Fe2CoB2 [Immm, orthorhombic], 15 GPa by DFT-r2SCAN → DOS within ~0.2 eV of E_F 0.579 states/eV per atom, degree of spin polarisation around E_F -57.64 %, maximum spin magnetic moment on a single atom 2.213 μB
Mn2Pd3Ni3 [Pmmm, orthorhombic] by DFT-r2SCAN → DOS within ~0.2 eV of E_F 0.587 states/eV per atom, degree of spin polarisation around E_F -51.22 %, VRH shear modulus G 77.40 GPa, isotropic Young's modulus in the Voigt–Reuss–Hill (VRH) scheme 201.6 GPa, maximum spin magnetic moment on a single atom 3.977 μB, ν_VRH 0.302
TiPt2SSe5 [P3m1, trigonal], (0001) in-plane biaxial strain of +2% by DFT (LDA) → DOS within ~0.2 eV of E_F 0.263 states/eV per atom
InScPt2Ga2 [P-3m1, trigonal], 5 GPa by MS-PBEl (remark: doubtful: the cell may not be fully relaxed) → DOS within ~0.2 eV of E_F 0.406 states/eV per atom
NbRu2Al [Fm-3m, cubic] by DFT-PBEsol → DOS within ~0.2 eV of E_F 0.085 states/eV per atom, VRH shear modulus G 125.4 GPa, isotropic Young's modulus in the Voigt–Reuss–Hill (VRH) scheme 322.0 GPa, single-crystal elastic constant C11 427.3 GPa, single-crystal elastic constant C12 159.8 GPa, single-crystal elastic constant C44 120.0 GPa
Au4Cu3Li [I4/mmm, tetragonal] by DFT-r2SCAN → DOS within ~0.2 eV of E_F 0.275 states/eV per atom
La2Ni4InSi3 [P-4m2], -4.5% uniaxial strain along [100], other dimensions held by BEEF-vdW → DOS within ~0.2 eV of E_F 0.707 states/eV per atom, ΔE vs. the undeformed cell 21.09 meV atom⁻¹, uniaxial stress (+ tensile, − compressive) -8.814 GPa
Li7Ag2 [P-31m, trigonal] by BEEF-vdW → DOS within ~0.2 eV of E_F 0.367 states/eV per atom
Fe4PdAl5 [P4/mmm] by DFT-r2SCAN → DOS within ~0.2 eV of E_F 0.716 states/eV per atom, degree of spin polarisation around E_F -54.51 %, maximum spin magnetic moment on a single atom 1.791 μB
Zr6O2N [P-31m], on the lattice of Zr6C2N by DFT-r2SCAN → DOS within ~0.2 eV of E_F 0.408 states/eV per atom, VRH shear modulus G 90.97 GPa, isotropic Young's modulus in the Voigt–Reuss–Hill (VRH) scheme 223.2 GPa, single-crystal elastic constant C11 275.4 GPa, single-crystal elastic constant C12 67.51 GPa, single-crystal elastic constant C13 70.49 GPa
La2Ni4CuSi3 [P-4m2, tetragonal], (110) in-plane biaxial strain of -1.5% by DFT (LDA) → DOS within ~0.2 eV of E_F 0.684 states/eV per atom
C54 TiGe2 [Fddd], +1.5% uniaxial strain along [010] by optB88-vdW → DOS within ~0.2 eV of E_F 0.374 states/eV per atom
V2MoGe2 [P4/mbm, tetragonal], +2% biaxial (110) strain at constant perpendicular cell length by rVV10 → DOS within ~0.2 eV of E_F 0.965 states/eV per atom
Ti3RuZn2 [P4/mmm, tetragonal], +3% [001] uniaxial strain by HSEsol → DOS within ~0.2 eV of E_F 0.245 states/eV per atom
La4AsSe3 [R-3m, rhombohedral], using the La4AsTe3 cell parameters by DFT-PBEsol (remark: doubtful: the k-mesh, or the interpolation on it, may be too coarse) → DOS within ~0.2 eV of E_F 0.564 states/eV per atom
ZrNb2Ti3Ge2Si [Amm2, orthorhombic], (010) in-plane biaxial strain of -2.4% by DFT-r2SCAN → DOS within ~0.2 eV of E_F 0.333 states/eV per atom, ΔE vs. the undeformed cell 19.46 meV atom⁻¹, mean in-plane normal stress in the tension-positive convention -7.875 GPa
Ir5CuAl4 [P4/mmm] by DFT (LDA) → DOS within ~0.2 eV of E_F 0.276 states/eV per atom
TiFeSb [P63mc, hexagonal] by SCAN+rVV10 (remark: doubtful) → DOS within ~0.2 eV of E_F 0.544 states/eV per atom, degree of spin polarisation around E_F -28.12 %, maximum spin magnetic moment on a single atom 1.991 μB
Co3CuAl4 [P2/m, monoclinic], +2.4% [001] uniaxial strain by DFT-r2SCAN → DOS within ~0.2 eV of E_F 0.498 states/eV per atom, ΔE vs. the undeformed cell 5.343 meV atom⁻¹, uniaxial stress (+ tensile, − compressive) 6.016 GPa
MoWRh2Co4 [Amm2, orthorhombic] by mBEEF → DOS within ~0.2 eV of E_F 0.583 states/eV per atom, degree of spin polarisation around E_F 16.54 %, maximum spin magnetic moment on a single atom 1.135 μB
MgCoIrSn [F-43m, cubic] by optB86b-vdW+SOC → DOS within ~0.2 eV of E_F 0.490 states/eV per atom, maximum spin magnetic moment on a single atom 0.403 μB, maximum absolute local orbital moment 0.010 μB
Hf5TeS3 [Cm, monoclinic] by DFT-PBEsol → DOS within ~0.2 eV of E_F 0.484 states/eV per atom
Nb2MoRu [P4/mmm, tetragonal] by SCAN+rVV10 → DOS within ~0.2 eV of E_F 0.401 states/eV per atom
Fe2Pt2CuNi2 [C2/m, monoclinic] by DFT-PBEsol → DOS within ~0.2 eV of E_F 0.840 states/eV per atom, degree of spin polarisation around E_F -54.11 %, maximum spin magnetic moment on a single atom 2.765 μB